| Crystal | Space group | Functional | Remark | Result | experiment |
|---|---|---|---|---|---|
| ZrTcC2 | Pnma | PBE0 | - | calculated band-gap energy 0.0 eV | - |
| Ti6C5H | C2/m | r2SCAN meta-GGA | - | ΔH_f -1.0 eV/atom | - |
| V15OsB16 | P-4m2 | r2SCAN meta-GGA | - | ΔH_f -0.9 eV/atom | - |
| Hf2N2Te | P-3m1 | r2SCAN meta-GGA | - | G 78 GPa; Young's modulus of elasticity 199 GPa | - |
| Sr3Ru3O13 | P-1 | r2SCAN meta-GGA | the magnetic order is undecided | net spin moment 0.0 μB per atom | - |
| Fe2O3 | Cmcm | r2SCAN meta-GGA | - | bulk modulus K 79 GPa | Fe2O3 (R-3c): bulk modulus = 227 GPa |
| CaHf3N4 | Cmmm | r2SCAN meta-GGA | - | G 176 GPa; Young's modulus of elasticity 423 GPa | - |
| Ba4O3 | R-3m | rev-vdW-DF2 | - | interlayer sliding barrier 0.54 meV/Å^2; interlayer sliding barrier (at the harder gap if there are two) 0.54 meV/Å^2 | - |